Computed values

Compound	System	Theory	Remark	Result
W (110), bare	reaction AlMe3 → AlMe2* + Me* (AlMe3 = trimethylaluminium) at a full inhibitor layer of acetic acid (bound by AcOH → C2H3O2* + ½ H2; 7.4 per nm²), 1.48 nm² supercell	optB88-vdW//r2SCAN+rVV10	not checked against measurements; from a constrained structure, not a true saddle	transition-state energy relative to the separated reactants 4.89 eV; activation energy from the adsorbed state 6.13 eV
amorphous organosilicate dielectric (SiCOH) averaging 0.67 methyl groups per silicon atom (simulated as Si<sub>27</sub>C<sub>18</sub>O<sub>45</sub>H<sub>54</sub>)	reaction Si-O + HF → Si-F + H-O of one molecule with one Si-O bond, one bond chosen as representative, 1.61 Å long, coordination 4 O at the attacked Si and 2 Si at the leaving O, angle at that O 145°	rev-vdW-DF2 on r2SCAN+rVV10 geometries	barely checked against measurements; the glass is a bond-switching model; probably about 0.2 eV too low, to judge by coupled cluster on molecules; the highest of 2 saddles	E<sub>TS</sub> (vs. free gas + empty glass) 0.90 eV; barrier height from the molecule's lowest-energy configuration adjacent to the bond 1.34 eV
amorphous MoO<sub>3</sub> with 4.1 OH/nm² (model of the native oxide on Mo)	reaction [C2H5O]* + MoCl5 → Cl* + [C2H5O]MoCl4 at a full inhibitor layer of ethanol (bound by EtOH + OH* → C2H5O* + H2O; 3.4 per nm²), less one molecule per cell,, 1.46 nm² supercell	HSE06-D3(BJ)//r2SCAN+rVV10	not checked against measurements; one patch of a glass that a learned potential made	transition-state energy relative to the separated reactants -0.78 eV; activation energy from the adsorbed state 0.55 eV; reaction energy from the separated reactants to the separated products -0.30 eV
bare TiN(100)	reaction Ru(EtCp)2 → C14H17Ru* + H* (by C-H scission, on the surface's metal atoms; Ru(EtCp)2 = bis(ethylcyclopentadienyl)ruthenium) at a full inhibitor layer of N,N-dimethylaniline (bound by PhNMe2 → C8H10N* + ½ H2; 2.2 per nm²), less one molecule per cell,, 1.78 nm² cell	rev-vdW-DF2//r2SCAN+rVV10	not checked against measurements; a higher saddle may lie on the way; an unconfirmed saddle; its electronic state is in doubt	transition-state energy relative to the separated reactants 1.45 eV; activation energy from the adsorbed state 2.65 eV; E<sub>TS</sub>(inhibited) − E<sub>TS</sub>(uninhibited), each at its best site 0.97 eV
Ru (0001), bare	reaction CoCp(CO)2 → CoCp(CO)2* (between the inhibitors; CoCp(CO)2 = dicarbonyl(cyclopentadienyl)cobalt) at a full inhibitor layer of bis(dimethylamino)dimethylsilane (bound by SiMe2(NMe2)2 → SiC6H17N2* + ½ H2; 1.9 per nm²), 1.57 nm² supercell	r2SCAN+rVV10	not checked against measurements; the inhibitors move aside, over an unknown barrier; the top may be a constrained point on the way into the layer	transition-state energy relative to the separated reactants -0.31 eV; activation energy from the adsorbed state 0.23 eV
amorphous Si<sub>3</sub>N<sub>4</sub>, surface groups: 4.3 NH<sub>2</sub>/nm² + 4.3 NH/nm²	reaction [C6H4N3]* + MoO2Cl2 → Cl* + [C6H4N3]MoO2Cl at a full inhibitor layer of benzotriazole (bound by benzotriazole + NH2* → C6H4N3* + NH3; 3.4 per nm²), less one molecule per cell,, 1.16 nm² supercell	rev-vdW-DF2//r2SCAN+rVV10	not checked against measurements; from a constrained structure, not a true saddle; its edge-sharing tetrahedra may be unusually reactive; one patch of a glass that a learned potential made; the slab has a lower form	transition-state energy relative to the separated reactants 0.09 eV; activation energy from the adsorbed state 1.10 eV
amorphous SiO<sub>2</sub> with 4.1×10¹⁴ OH/cm²	reaction O-H* + HfCp2Cl2 → O-Hf(C5H5)2Cl* + HCl (HfCp2Cl2 = dichlorobis(cyclopentadienyl)hafnium) at a full inhibitor layer of bis(dimethylamino)dimethylsilane (bound by SiMe2(NMe2)2 + H* → SiC4H12N* + C2H7N; 2.1 per nm²), 1.45 nm² supercell	ωB97M-V//r2SCAN+rVV10	not checked against measurements; an unconfirmed saddle; one patch of a glass that a learned potential made; the slab has a lower form	transition-state energy relative to the separated reactants 0.58 eV; activation energy from the adsorbed state 1.57 eV; E<sub>TS</sub>(inhibited) − E<sub>TS</sub>(uninhibited), each at its best site 1.01 eV
amorphous TiO<sub>2</sub> with 4.1×10¹⁴ OH/cm²	reaction Ru(tmm)(CO)3 → Ru(tmm)(CO)2* + CO (Ru(tmm)(CO)3 = tricarbonyl(trimethylenemethane)ruthenium) at a full inhibitor layer of acetylacetone (enol) (bound by Hacac + OH* → C5H7O2* + H2O; 2.0 per nm²), less one molecule per cell,, 1.46 nm² supercell	HSE06-D3(BJ)//r2SCAN+rVV10	not checked against measurements; from a constrained structure, not a true saddle; one patch of a glass that a learned potential made	transition-state energy relative to the separated reactants 1.03 eV; activation energy from the adsorbed state 1.91 eV; E<sub>TS</sub>(inhibited) − E<sub>TS</sub>(uninhibited), each at its best site 0.23 eV
vitreous Y<sub>2</sub>O<sub>3</sub>	reaction Y-O + H2O → Y-OH + H-O of one molecule with one Y-O bond, at one 2.27 Å bond picked for a low product and as typical, with the attacked Y bonded to 7 O, and the leaving O to 4 Y at angles of 93°, 123° and 133° to the bond	PBE0-D3(BJ) on r2SCAN+rVV10 geometries	barely checked against measurements; a learned potential made the glass; other bonds change too; probably about 0.2 eV too low, to judge by coupled cluster on molecules; the search is unsure in glasses with a metal; the attacked bond doesn't fully break	E<sub>TS</sub> (vs. free gas + empty glass) 0.86 eV; barrier height from the molecule's lowest-energy configuration adjacent to the bond 0.51 eV
amorphous Al<sub>2</sub>O<sub>3</sub> with 7.2×10¹⁴ OH/cm²	reaction [C5HF6O2]* + MoO2Cl2 → Cl* + [C5HF6O2]MoO2Cl at a full inhibitor layer of hexafluoroacetylacetone (enol) (bound by Hhfac + OH* → C5HO2F6* + H2O; 2.7 per nm²), less one molecule per cell,, 1.11 nm² supercell	optB88-vdW//r2SCAN+rVV10	not checked against measurements; from a constrained structure, not a true saddle; one patch of a glass that a learned potential made; the constraint may raise the top; the products lie above the transition state; the slab has a lower form	transition-state energy relative to the separated reactants 0.64 eV
amorphous HfO2 with 6.7 OH per nm²	reaction Hf(NEtMe)4 → HfC12H32N4(H)* (in which the surface's O-H bond parts, with what it took from the surface in brackets; Hf(NEtMe)4 = tetrakis(ethylmethylamido)hafnium) at a full inhibitor layer of butanethiol (bound by BuSH + OH* → C4H9S* + H2O; 3.3 per nm²), 1.19 nm² cell	rev-vdW-DF2//r2SCAN+rVV10	not checked against measurements; from a constrained structure, not a true saddle; one patch of a glass that a learned potential made; the top may be a constrained point on the way into the layer	transition-state energy relative to the separated reactants -0.03 eV; E<sub>TS</sub>(inhibited) − E<sub>TS</sub>(uninhibited), each at its best site 1.20 eV
bare Mo(110)	reaction [C4H7O]* + Mo(NtBu)2(NMe2)2 → NMe2* + [C4H7O]Mo(NtBu)2(NMe2)* (Mo(NtBu)2(NMe2)2 = bis(tert-butylimido)bis(dimethylamido)molybdenum) at a full inhibitor layer of butanal (bound by butanal → C4H7O* + ½ H2; 5.9 per nm²), less one molecule per cell,, 1.54 nm² cell	r2SCAN+rVV10	not checked against measurements; from a constrained structure, not a true saddle	transition-state energy relative to the separated reactants 5.03 eV; activation energy from the adsorbed state 5.77 eV
amorphous SiBCN with 8 at.% H (Si<sub>28</sub>B<sub>24</sub>N<sub>54</sub>C<sub>8</sub>H<sub>10</sub> model)	reaction Si-N + NH3 → Si-NH2 + H-N of one molecule with one Si-N bond, single representative site, d(Si–N) = 1.67 Å, attacked Si coordination: 3 N + 1 C, leaving N coordination: 3 Si, ∠Si–N–Si = 124° and 140° to the breaking bond	r2SCAN+rVV10	barely checked against measurements; the glass is a bond-switching model; other bonds change too; this glass's gap and easiest reactions may be those of defects; probably about 0.2 eV too low, to judge by coupled cluster on molecules; the attacked bond doesn't fully break	E<sub>TS</sub> (vs. free gas + empty glass) 4.15 eV; barrier height from the molecule's lowest-energy configuration adjacent to the bond 1.45 eV
Cu2O(100) with 5.6 bridging OH per nm² (a model of copper's native oxide)	reaction Ru(EtCp)2 → C14H17Ru* + H* (by C-H scission, and then H2O leaves to the gas; Ru(EtCp)2 = bis(ethylcyclopentadienyl)ruthenium) at a full inhibitor layer of (dimethylamino)trimethylsilane (bound by SiMe3(NMe2) + H* → SiC3H9* + C2H7N; 2.8 per nm²), 1.43 nm² cell	HSE06-D3(BJ)//r2SCAN+rVV10	not checked against measurements; a higher saddle may lie on the way; a surface atom is drawn up, over an unknown barrier; an unconfirmed saddle	transition-state energy relative to the separated reactants 2.43 eV; activation energy from the adsorbed state 3.19 eV; E<sub>TS</sub>(inhibited) − E<sub>TS</sub>(uninhibited), each at its best site 1.98 eV
amorphous Si<sub>36</sub>N<sub>22</sub>C<sub>28</sub>H<sub>54</sub> (SiCN:H, [H] = 39 at.%)	reaction Si-N + HCl → Si-Cl + H-N of one molecule with one Si-N bond, at one 1.79 Å bond picked for a low product and as typical, with the attacked Si bonded to 4 N, and the leaving N to 3 Si at angles of 112° and 127° to the bond	r2SCAN on r2SCAN+rVV10 geometries	barely checked against measurements; the glass is a bond-switching model; probably about 0.2 eV too low, to judge by coupled cluster on molecules; the highest of 3 saddles; a higher saddle may lie on the way	E<sub>TS</sub> (vs. free gas + empty glass) 0.69 eV; barrier height from the molecule's lowest-energy configuration adjacent to the bond 0.81 eV
Si(100)-2×1:H, with a single H on every dimer atom	reaction [C4H9O3P]H* + Hf(NMe2)4 → [C4H9O3P]Hf(NMe2)3* + HNMe2 (Hf(NMe2)4 = tetrakis(dimethylamido)hafnium) at a full inhibitor layer of butylphosphonic acid (bound by BuPO3H2 + H* → PC4H10O3* + H2; 5.1 per nm²), 1.18 nm² supercell	r2SCAN+rVV10	not checked against measurements; from a constrained structure, not a true saddle	transition-state energy relative to the separated reactants 3.43 eV; activation energy from the adsorbed state 4.17 eV
fluorosilicate glass (SiOF) with 7 atomic percent fluorine (model composition Si<sub>36</sub>F<sub>8</sub>O<sub>68</sub>)	reaction Si-F + HF → Si-F + HF of one molecule with one Si-F bond, lowest of all such bonds tested	rev-vdW-DF2 on r2SCAN+rVV10 geometries	barely checked against measurements; the glass is a bond-switching model; probably about 0.2 eV too low, to judge by coupled cluster on molecules	E<sub>TS</sub> (vs. free gas + empty glass) 0.95 eV
Cu (111), bare	reaction Ru(EtCp)2 → Ru(EtCp)* + EtCp* (Ru(EtCp)2 = bis(ethylcyclopentadienyl)ruthenium) at a full inhibitor layer of butylphosphonic acid (bound by BuPO3H2 → PC4H10O3* + ½ H2; 5.4 per nm²), less one molecule per cell,, 1.48 nm² supercell	rev-vdW-DF2//r2SCAN+rVV10	not checked against measurements; a surface atom is drawn up, over an unknown barrier; from a constrained structure, not a true saddle; the inhibitors move aside, over an unknown barrier; the reference layer relaxed to a lower form	transition-state energy relative to the separated reactants 3.55 eV; activation energy from the adsorbed state 3.99 eV; E<sub>TS</sub>(inhibited) − E<sub>TS</sub>(uninhibited), each at its best site 3.45 eV
hydroxylated m-ZrO<sub>2</sub>(-111) with 4.5 bridging OH/nm²	reaction O-H* + Ru(tmm)(CO)3 → O-Ru(CO)3(tmm·H)* (Ru(tmm)(CO)3 = tricarbonyl(trimethylenemethane)ruthenium) at a full inhibitor layer of 3-hexyne (bound by hexyne + H* → C6H11*; 3.0 per nm²), less one molecule per cell,, 1.33 nm² supercell	optB88-vdW//r2SCAN+rVV10	not checked against measurements; the reference layer relaxed to a lower form	transition-state energy relative to the separated reactants 0.59 eV; activation energy from the adsorbed state 1.36 eV; E<sub>TS</sub>(inhibited) − E<sub>TS</sub>(uninhibited), each at its best site 0.47 eV; ΔE<sub>rxn</sub> (separated reactants → adsorbed products) -0.44 eV